formula	space group	method	bulk modulus [GPa]
Al4As2PSb	Pm	DFT (PBE)	65
Ca6AsNSb2	Fm-3m, #225	WC	49
AuAlGa	F-43m	PET-MAD-S 1.6 (machine-learned potential)	98
lithium aluminate	P4/mmm, #123	MACE-MPA-0 (machine-learned potential)	188